Simulation summary

At the LDA level, PdNb6Ta (Pm-3, #200) shows an electronic density of states near the Fermi level (within about 0.2 eV) of 1.396 states/eV per atom.
At the PBEsol level, AgPtTi (P4/nmm, #129) shows an electronic density of states near the Fermi level (within about 0.2 eV) of 0.439 states/eV per atom, a Hill shear modulus of 48.83 GPa, a VRH Young's modulus of 133.4 GPa, an elastic stiffness c11 of 199.8 GPa, an elastic stiffness c12 of 185.0 GPa and an elastic stiffness c13 of 115.7 GPa.
At the r²SCAN+rVV10 level, Ag3Au2 (R-3m, #166) shows an electronic density of states near the Fermi level (within about 0.2 eV) of 0.258 states/eV per atom.
According to r²SCAN, Zn3Pt2Nb (P4/mmm, #123) has an electronic density of states near the Fermi level (within about 0.2 eV) of 0.296 states/eV per atom, an isotropically averaged Drude plasma energy of 4.849 eV, an intraband plasma energy for polarisation parallel to the basal plane of 5.022 eV, a free-carrier plasma energy in the c direction of 4.484 eV, a ρ_0λ averaged over transport directions of 16.34 10⁻¹⁶ Ω m² and a bulk resistivity × MFP, basal plane of 14.92 10⁻¹⁶ Ω m².
At the r²SCAN+D3(BJ) level, Pt3SSe2Te3 (P3m1) (+1% uniaxial strain along [1-100]) shows an electronic density of states near the Fermi level (within about 0.2 eV) of 0.285 states/eV per atom, an energy relative to the unstrained structure of 0.861 meV per atom and a σ_uniaxial (tensile > 0) of 1.124 GPa.
According to HISS, Zn3La (P6_3/mmc, #194) (lattice fixed to that of LaAl3) has an electronic density of states near the Fermi level (within about 0.2 eV) of 0.667 states/eV per atom.
According to SG4, ScAlSn (I4/mmm) has an electronic density of states near the Fermi level (within about 0.2 eV) of 0.468 states/eV per atom.
At the WC+SOC level, Pd5Sr (P6/mmm, #191) shows an electronic density of states near the Fermi level (within about 0.2 eV) of 0.906 states/eV per atom.
According to LDA (VWN), SnInAg (P6_3mc, #186) has an electronic density of states near the Fermi level (within about 0.2 eV) of 0.466 states/eV per atom.
According to HISS, Y2IrNi3 (R-3m) has an electronic density of states near the Fermi level (within about 0.2 eV) of 0.561 states/eV per atom.
At the HSE06 level, OsCuAl (P4/nmm) shows an electronic density of states near the Fermi level (within about 0.2 eV) of 0.418 states/eV per atom, a Hill shear modulus of 106.4 GPa, a VRH Young's modulus of 269.4 GPa, an elastic stiffness c11 of 367.1 GPa, an elastic stiffness c12 of 130.1 GPa and an elastic stiffness c13 of 144.1 GPa.
According to WC, MoV2Ti (Fm-3m, #225) has an electronic density of states near the Fermi level (within about 0.2 eV) of 1.743 states/eV per atom and a mean carrier speed at the Fermi energy of 3.618 10⁵ m/s.
According to r²SCAN+rVV10, NiPtCoMn (Pmmm, #47) (+1.5% (001) biaxial strain, out-of-plane dimension fixed) has an electronic density of states near the Fermi level (within about 0.2 eV) of 0.506 states/eV per atom, a mean carrier speed at the Fermi energy of 5.148 10⁵ m/s, a DOS spin polarization near E_F of -33.47 % and a largest local magnetic moment (spin contribution) of 3.907 Bohr magnetons.
At the HSE06 level, In4N3Sb (Pmm2) shows an electronic density of states near the Fermi level (within about 0.2 eV) of 0.140 states/eV per atom.
According to OFR2, NbTaN (P-3m1, #164) has an electronic density of states near the Fermi level (within about 0.2 eV) of 0.418 states/eV per atom.
According to r²SCAN, Cu3Au-type SnPt3 (+2% (001) biaxial strain, out-of-plane dimension fixed) has an electronic density of states near the Fermi level (within about 0.2 eV) of 0.296 states/eV per atom, a mean carrier speed at the Fermi energy of 3.111 10⁵ m/s, an energy relative to the unstrained structure of 18.23 meV per atom and an avg. in-plane stress (+ = tension) of 8.430 GPa.
According to PBEsol, ordered Sn0.5Ge0.4Si0.1 (Imm2, #44) (under +1.5% shear between [001] and [100]) has an electronic density of states near the Fermi level (within about 0.2 eV) of 0.096 states/eV per atom, an energy relative to the unstrained structure of 0.698 meV per atom and a shear stress of 0.528 GPa.
At the HSE06 level, rutile ruthenium(IV) oxide (under +3.6% shear between [110] and [001]) shows an electronic density of states near the Fermi level (within about 0.2 eV) of 0.194 states/eV per atom.
According to optB86b-vdW, AuNb8 (I4/mmm, #139) has an electronic density of states near the Fermi level (within about 0.2 eV) of 0.896 states/eV per atom.
At the PBEsol level, Co2MoB2 (I4/mmm, #139) shows an electronic density of states near the Fermi level (within about 0.2 eV) of 0.660 states/eV per atom, a Hill shear modulus of 187.0 GPa, a VRH Young's modulus of 470.1 GPa, an elastic stiffness c11 of 520.8 GPa, an elastic stiffness c12 of 232.5 GPa and an elastic stiffness c13 of 209.5 GPa.
According to MGGAC, ruthenium monoboride (Immm, #71) has an electronic density of states near the Fermi level (within about 0.2 eV) of 0.303 states/eV per atom and a mean carrier speed at the Fermi energy of 6.295 10⁵ m/s.
According to rev-vdW-DF2, SnInRhBa (R3m, #160) has an electronic density of states near the Fermi level (within about 0.2 eV) of 0.791 states/eV per atom and a mean carrier speed at the Fermi energy of 3.925 10⁵ m/s.
According to LDA, AuNb4C2S (P-6m2, #187) has an electronic density of states near the Fermi level (within about 0.2 eV) of 0.382 states/eV per atom.
According to PBEsol, Pt2TiLaGe2 (P-3m1, #164) has an electronic density of states near the Fermi level (within about 0.2 eV) of 0.639 states/eV per atom, a Hill shear modulus of 53.08 GPa, a VRH Young's modulus of 140.6 GPa, an elastic stiffness c11 of 259.8 GPa, an elastic stiffness c12 of 132.8 GPa and an elastic stiffness c13 of 74.23 GPa.